A Zn atom (bonded to 5 O; 3.33 Å from the defect) at interstitial H (charge +1; as a hydroxyl; nearest metals Ga at 2.2 Å, Ga at 2.4 Å, Zn at 2.5 Å, In at 3.0 Å and In at 3.0 Å) in amorphous In-Ga-Zn-O (In:Ga:Zn = 3:2:1) was studied in DFT-r2SCAN (remark: such values missed their lab check; a learned potential made the glass), where its C_Q(⁶⁷Zn) equals -30.7 MHz and its electric field gradient asymmetry parameter equals 0.62. the reaction SiBr2I* → SiBrI* + Br* on Sc/Si-terminated ScSi(010) (axes c < a < b) was studied in harmonic transition-state theory on RPBE//rev-vdW-DF2 (remark: further bonds break past the saddle), where its lg(k<sub>fwd</sub>/s⁻¹) at 200 °C equals 12.0, its lg(k<sub>fwd</sub>/s⁻¹) at 300 °C equals 12.1, its lg(k<sub>fwd</sub>/s⁻¹) at 400 °C equals 12.2 and its base-10 logarithm of the per-site reverse rate constant in s⁻¹ at 300 °C and unit coverages equals 2.0. The reaction La-O + H2 → La-H + H-O of one molecule with one La-O bond in La<sub>2</sub>Si<sub>2</sub>O<sub>7</sub> in the amorphous state (one representative site: d(La–O) = 2.64 Å, attacked La neighbors 8 O, leaving O neighbors 1 Si + 3 La, ∠La–O–X = 94°, 98°, 113° from this bond) was studied in transition-state theory on r²SCAN+rVV10 (remark: not checked against measurements; a learned potential made the glass; other bonds change too; the search is unsure in glasses with a metal; the attacked bond doesn't fully break; no tunnelling or back reaction), where its log10 of the reaction rate constant k in s⁻¹ at 400 °C, starting from the molecular precursor state beside the bond equals -2.9, its log10 per-bond rate (s⁻¹, equilibrated with 1 bar of gas, 400 °C) equals -9.9, its log10 of the reaction rate constant k in s⁻¹ at 900 °C, starting from the molecular precursor state beside the bond equals 3.5 and its log10 per-bond rate (s⁻¹, equilibrated with 1 bar of gas, 900 °C) equals -3.0. Within DD-PBE0 on HSE06 geometries, the complex formed by substitutional Hf on the Al site and substitutional Zn on the Al site in wurtzite aluminum nitride (charge -1, spin 1/2, about Cs symmetry, nucleus: Zn with 4 N at 2.00 to 2.05 Å, part of the defect, 3.05 Å from the atom with the most spin) (remark: the sign means little, as η is near 1) is found to have a ⁶⁷Zn quadrupolar coupling constant C<sub>Q</sub> of -8.04 MHz.